Simulation summary

Calculations on Sr₅Ti₄O₁₃ in the Ruddlesden-Popper structure with potassium on strontium sites and tantalum on titanium sites (2 K and 2 Ta in 2 formula units) (most favorable arrangement found, C2 symmetry, no external stress) with r2SCAN+rVV10 (remark: not checked against measurements) yield an average length of the bonds to tantalum of 1.973 Å, a minimum first-shell bond length R_min of Ta of 1.881 Å, an ECN of Ta of 5.8, a greatest distance of any Ta atom from its ideal site of 0.14 Å and a greatest distance of any O atom from its ideal site of 0.33 Å.